DFT results

compound & space group & case & theory & remark & result \\
\hline
sapphire (aluminum(III) oxide) & - & (N_O + F_O) complex, charge -1, spin 1/2, about C1 symmetry, nucleus: F with 3 Al at 1.75 to 2.10 Å, part of the defect, 2.41 Å from the atom with the most spin & r2SCAN on HSE06 geometries & this charge is never the stable one & ∫(ρ↑ − ρ↓) dV over the atom's Voronoi cell 0.142 electrons \\
monoclinic hafnium(IV) oxide & P2_1/c, no. 14 & (W_Hf + La_Hf) complex, charge 0, spin 1/2, about C1 symmetry, nucleus: La with 7 O at 2.25 to 2.44 Å, part of the defect, 3.36 Å from the atom with the most spin & HSE & - & ∫(ρ↑ − ρ↓) dV over the atom's Voronoi cell 0.001 electrons \\
rutile tin(IV) oxide & P4_2/mnm, no. 136 & Mo_Sn defect, charge 0, spin 1, about C2h symmetry, nucleus: Sn with 6 O at 2.06 to 2.08 Å, 3.2 Å from the atom with the most spin, mean of 2 alike & HSE & - & ∫(ρ↑ − ρ↓) dV over the atom's Voronoi cell 0.014 electrons; PAW-sphere s spin population of the atom 0.016 electrons; N_p↑ − N_p↓ in the atom's PAW sphere 0.005 electrons; d-orbital spin population in the atom's PAW sphere 0.001 electrons; N_f↑ − N_f↓ in the atom's PAW sphere 0.001 electrons \\
monoclinic ZrO2 & P21/c & F on O's site next to Nb on Zr's site, charge +1, spin 1/2, on the O site with 3 Zr at a mean 2.09 Å, about C1 symmetry, nucleus: Zr with 7 O at 2.05 to 2.31 Å, 3.5 Å from the atom with the most spin & DD-PBE0 on HSE06 geometries & - & ∫(ρ↑ − ρ↓) dV over the atom's Voronoi cell 0.003 electrons \\
zinc-blende Si0.5Ge0.5 & - & Hg_Si defect, an ordered alloy, charge -1, spin 1/2, about Cs symmetry, nucleus: Si with 4 Ge at 2.39 to 2.41 Å, 6.15 Å from the atom with the most spin, mean of 2 alike & r2SCAN on HSE06 geometries & sensitive to the k-mesh & ∫(ρ↑ − ρ↓) dV over the atom's Voronoi cell 0.029 electrons \\
4H-carborundum & - & complex formed by a vacant carbon site and vanadium on the silicon site, 4H polytype, charge +1, spin 1, on the hexagonal site of C and the hexagonal site of Si, about C3v symmetry, nucleus: Si with 3 C at 1.86 Å, 2.95 Å from the atom with the most spin, mean of 3 alike & DD-PBE0 on HSE06 geometries & - & ∫(ρ↑ − ρ↓) dV over the atom's Voronoi cell 0.047 electrons \\
ordered Hf0.5Zr0.5O2 & Pc, no. 7 & Au_Hf defect, polar orthorhombic phase, Hf and Zr in alternate (001) planes, charge 0, spin 1/2, about C1 symmetry, nucleus: Hf with 7 O at 2.05 to 2.25 Å, 4.56 Å from the atom with the most spin & PBEsol on HSE06 geometries & - & ∫(ρ↑ − ρ↓) dV over the atom's Voronoi cell 0.000 electrons \\
cubic yttrium sesquioxide & Ia-3, no. 206 & Cu_Y defect, charge +1, spin 1/2, on the Y site with 6 O at a mean 2.28 Å, about C1 symmetry, nucleus: Y with 6 O at 2.21 to 2.37 Å, 2.37 Å from the atom with the most spin & DD-PBE0 on HSE06 geometries & - & ∫(ρ↑ − ρ↓) dV over the atom's Voronoi cell -0.005 electrons \\
zircon-type hafnium(IV) silicate & - & (Va_Si + Ti_Hf) complex, charge -1, spin 1/2, about C2v symmetry, nucleus: Si with 4 O at 1.62 to 1.64 Å, 4.28 Å from the atom with the most spin, mean of 2 alike & PBEsol on HSE06 geometries & - & ∫(ρ↑ − ρ↓) dV over the atom's Voronoi cell 0.000 electrons \\
diamond cubic Si & Fd-3m & Au on Si's site next to Te on Si's site, charge +1, spin 1, about C3v symmetry, nucleus: Si with 3 Si at 2.32 to 2.34 Å and 1 Au at 2.40 Å, 2.4 Å from the atom with the most spin, mean of 3 alike & r2SCAN on HSE06 geometries & the ground state is unsure & ∫(ρ↑ − ρ↓) dV over the atom's Voronoi cell 0.243 electrons \\
β-trisilicon tetranitride & P6_3/m, no. 176 & Ir_i defect, charge 0, spin 1/2, about C1 symmetry, nucleus: Si with 4 N at 1.73 to 1.75 Å, 3.18 Å from the atom with the most spin & HSE & - & ∫(ρ↑ − ρ↓) dV over the atom's Voronoi cell 0.000 electrons \\
α-quartz silicon(IV) oxide & P3_221, no. 154 & (K_i + C_Si) complex, charge 0, spin 1/2, about C1 symmetry, nucleus: Si with 4 O at 1.60 to 1.64 Å, 2.67 Å from the atom with the most spin & PBEsol on HSE06 geometries & - & ∫(ρ↑ − ρ↓) dV over the atom's Voronoi cell 0.005 electrons \\
zinc-blende gallium monoarsenide & - & (O_As + N_As) complex, charge 0, spin 1/2, about Cs symmetry, nucleus: Ga with 4 As at 2.45 to 2.46 Å, 4.06 Å from the atom with the most spin, mean of 2 alike & DD-PBE0 on HSE06 geometries & this charge is never the stable one & ∫(ρ↑ − ρ↓) dV over the atom's Voronoi cell 0.022 electrons \\
zirconium(IV) silicate & I4_1/amd, no. 141 & (P_Si + N_O) complex, charge +1, spin 1/2, about Cs symmetry, nucleus: P with 3 O at 1.54 Å and 1 N at 1.63 Å, part of the defect, 1.63 Å from the atom with the most spin & DD-PBE0 on HSE06 geometries & - & ∫(ρ↑ − ρ↓) dV over the atom's Voronoi cell 0.014 electrons \\
wurtzite aluminium nitride & P6_3mc, no. 186 & (Va_Al + Y_Al) complex, charge 0, spin 3/2, about Cs symmetry, nucleus: Y with 5 N at 2.15 to 2.61 Å, part of the defect, 4.28 Å from the atom with the most spin & DD-PBE0 on HSE06 geometries & - & ∫(ρ↑ − ρ↓) dV over the atom's Voronoi cell 0.001 electrons \\
diamond-cubic germanium & - & (S_Ge + Bi_Ge) complex, at the measured lattice, charge 0, spin 1/2, about Cs symmetry, nucleus: Ge with 4 Ge at 2.45 Å, 4.0 Å from the atom with the most spin, mean of 2 alike & DD-PBE0 on HSE06 geometries & this charge is never the stable one; sensitive to the k-mesh & ∫(ρ↑ − ρ↓) dV over the atom's Voronoi cell 0.039 electrons \\
zinc-blende gallium monophosphide & - & Ge_P defect, charge 0, spin 1/2, about C1 symmetry, nucleus: Ga with 3 P at 2.34 to 2.36 Å and 1 Ge at 2.52 Å, 2.52 Å from the atom with the most spin & r2SCAN on HSE06 geometries & sensitive to the k-mesh & ∫(ρ↑ − ρ↓) dV over the atom's Voronoi cell 0.109 electrons \\
argutite (germanium(IV) oxide) & - & Cd_Ge defect, charge 0, spin 1, about D2h symmetry, nucleus: Cd with 6 O at 2.04 to 2.06 Å, part of the defect and with the most spin & HSE & - & ∫(ρ↑ − ρ↓) dV over the atom's Voronoi cell 0.321 electrons; PAW-sphere s spin population of the atom -0.034 electrons; N_p↑ − N_p↓ in the atom's PAW sphere -0.042 electrons; d-orbital spin population in the atom's PAW sphere 0.383 electrons; N_f↑ − N_f↓ in the atom's PAW sphere -0.001 electrons \\
β-Ga2O3 & C2/m & Fe on Ga's site next to interstitial Li, charge +1, spin 5/2, on the Ga site with 6 O at a mean 2.00 Å, about C1 symmetry, nucleus: Fe with 6 O at 1.94 to 2.15 Å, part of the defect and with the most spin & r2SCAN on HSE06 geometries & - & ∫(ρ↑ − ρ↓) dV over the atom's Voronoi cell 4.206 electrons \\
hexagonal La2O3 & P-3m1 & Fe on La's site, charge +3, spin 2, about C1 symmetry, nucleus: La with 7 O at 2.31 to 2.71 Å, 6.01 Å from the atom with the most spin & PBEsol on HSE06 geometries & this charge is never the stable one; a lower, rearranged state exists; not a gapped ground state in this method & ∫(ρ↑ − ρ↓) dV over the atom's Voronoi cell 0.014 electrons \\
diamond (carbon) & - & Au_C defect, charge -1, spin 1, about C3v symmetry, nucleus: C with 3 C at 1.47 to 1.50 Å and 1 Au at 1.91 Å, 1.91 Å from the atom with the most spin, mean of 3 alike & r2SCAN on HSE06 geometries & - & ∫(ρ↑ − ρ↓) dV over the atom's Voronoi cell 0.317 electrons \\
wurtzite gallium mononitride & - & (Va_N + Sc_Ga) complex, charge +2, spin 1/2, about Cs symmetry, nucleus: Sc with 3 N at 2.02 to 2.05 Å, part of the defect and with the most spin & r2SCAN on HSE06 geometries & - & ∫(ρ↑ − ρ↓) dV over the atom's Voronoi cell 0.192 electrons \\
c-diindium trioxide & - & (Ti_In + Mg_In) complex, charge +1, spin 1/2, on the In site with 6 O at a mean 2.18 Å and the In site with 6 O at a mean 2.19 Å, about C1 symmetry, nucleus: Ti with 6 O at 1.93 to 2.06 Å, part of the defect, 1.93 Å from the atom with the most spin & DD-PBE0 on HSE06 geometries & a lower, rearranged state exists & ∫(ρ↑ − ρ↓) dV over the atom's Voronoi cell -0.051 electrons \\
zinc-blende InP & F-43m & Si on In's site next to a vacancy of In, charge -1, spin 1/2, about C1 symmetry, nucleus: P with 3 In at 2.55 to 2.56 Å, with the most spin & DD-PBE0 on HSE06 geometries & - & ∫(ρ↑ − ρ↓) dV over the atom's Voronoi cell 0.676 electrons \\
periclase (magnesium monoxide) & - & Rh_Mg defect, charge -1, spin 1, about Oh symmetry, nucleus: Rh with 6 O at 2.28 Å, part of the defect and with the most spin & DD-PBE0 on HSE06 geometries & - & ∫(ρ↑ − ρ↓) dV over the atom's Voronoi cell 1.668 electrons \\